r2SCAN gives Va<sub>Te</sub> (q = 0) in CsRbTe (space group #129) (24-site supercell) a mean outward NN displacement Δr around the defect of 0.081 Å and a largest displacement magnitude among host-lattice atoms of 0.086 Å.

r2SCAN gives Va<sub>Co</sub> (q = 0) in FeCo<sub>2</sub>Al<sub>8</sub> (space group #71) (33-site supercell) (remark: not the ground state) a mean outward NN displacement Δr around the defect of 0.023 Å and a largest displacement magnitude among host-lattice atoms of 0.071 Å.

r2SCAN predicts that Va<sub>Pd</sub> (q = 0) (site 3 of 3) in Pt<sub>4</sub>Pd<sub>5</sub>In<sub>4</sub> (space group #2) (26-site supercell) has a mean outward NN displacement Δr around the defect of -0.030 Å and a largest displacement magnitude among host-lattice atoms of 0.099 Å.

r²SCAN+D3(BJ) predicts that a neutral Se vacancy (site 1 of 3) in HfPt2S3Se3 (space group P3m1) (36-atom cell) has a mean outward NN displacement Δr around the defect of -0.001 Å and a largest displacement magnitude among host-lattice atoms of 0.086 Å.

r2SCAN gives Ti<sub>Al</sub> (q = 0) (next to 8 Al, 2 Ti and 2 W) in TiNb<sub>2</sub>WAl<sub>12</sub> (space group #35) (48-site supercell) a mean outward NN displacement Δr around the defect of -0.007 Å and a largest displacement magnitude among host-lattice atoms of 0.051 Å.

r2SCAN predicts that Hf<sub>Sb</sub> (q = 0) in Hf<sub>6</sub>VSb<sub>2</sub> (space group #157) (27-site supercell) has a mean outward NN displacement Δr around the defect of -0.005 Å and a largest displacement magnitude among host-lattice atoms of 0.225 Å.

r2SCAN predicts that a neutral Sc vacancy in Y2Sc2In3N7 (space group C2/m) (42-atom cell) has a mean outward NN displacement Δr around the defect of 0.177 Å and a largest displacement magnitude among host-lattice atoms of 0.186 Å.

PBEsol predicts that Va<sub>Sb</sub> (q = 0) (site 3 of 7) in In<sub>3</sub>Ga<sub>4</sub>Sb<sub>7</sub> (space group #1) (28-site supercell) has a mean outward NN displacement Δr around the defect of -0.530 Å and a largest displacement magnitude among host-lattice atoms of 0.973 Å.

r2SCAN predicts that Va<sub>Si</sub> (q = 0) in titanium orthosilicate (space group #216) (24-site supercell) has a mean outward NN displacement Δr around the defect of -0.056 Å and a largest displacement magnitude among host-lattice atoms of 0.056 Å.

r2SCAN gives a neutral Ti vacancy (site 1 of 4) in Ti8Al3 (space group C2/m) (33-atom cell) a mean outward NN displacement Δr around the defect of -0.002 Å and a largest displacement magnitude among host-lattice atoms of 0.073 Å.

r2SCAN predicts that Va<sub>Ir</sub> (q = 0) in TiIrO<sub>4</sub> (space group #31) (48-site supercell) has a mean outward NN displacement Δr around the defect of 0.103 Å and a largest displacement magnitude among host-lattice atoms of 0.157 Å.

r2SCAN predicts that Va<sub>Zn</sub> (q = 0) (site 2 of 5) in Cd<sub>2</sub>Zn<sub>5</sub>S<sub>6</sub>Te (space group #160) (42-site supercell) has a mean outward NN displacement Δr around the defect of 0.056 Å and a largest displacement magnitude among host-lattice atoms of 0.172 Å.

PBEsol gives a neutral vanadium-on-Mo antisite (site 1 of 2) in VMo<sub>2</sub>CrN<sub>4</sub> (space group #156) (32-site supercell) a mean outward NN displacement Δr around the defect of -0.038 Å.

r2SCAN predicts that Va<sub>Na</sub> (q = 0) (10-fold site) in Na<sub>4</sub>CdAs<sub>2</sub> (space group #166) (28-site supercell) has a mean outward NN displacement Δr around the defect of -0.114 Å and a largest displacement magnitude among host-lattice atoms of 0.422 Å.

r2SCAN predicts that Mo<sub>Bi</sub> (q = 0) in MoBiF<sub>6</sub> (space group #148) (32-site supercell) has a mean outward NN displacement Δr around the defect of -0.186 Å and a largest displacement magnitude among host-lattice atoms of 0.284 Å.

r2SCAN predicts that Va<sub>Ni</sub> (q = 0) (site 3 of 4) in Fe<sub>4</sub>CoNi<sub>7</sub> (space group #2) (24-site supercell) has a mean outward NN displacement Δr around the defect of -0.022 Å and a largest displacement magnitude among host-lattice atoms of 0.063 Å.